First-principles data

Formula, Space group, System, Theory, Result
Ba3ZrTa2O9, "P4/mmm, No. 123", "nitrogen incorporated on the oxygen sublattice (N_O) (site 2 of 4), 1 of 18 replaced", MS-PBEl, density of states within about 0.4 eV of the Fermi level 0.185 states/eV per atom
Ti6Pb2O (10-10) surface, "P-3m1, No. 164", 5.1 Å thick film, LDA, work function 4.21 eV
GdSc3Cu16Ga4, "P-43m, No. 215", -, BEEF-vdW, density of states within about 0.4 eV of the Fermi level 0.256 states/eV per atom; spin polarisation near the Fermi level -1.59 %; largest spin moment on one atom 6.767 μB
SrCuCrAs2, "I-4m2, No. 119", -, r2SCAN, theoretical band gap 0.00 eV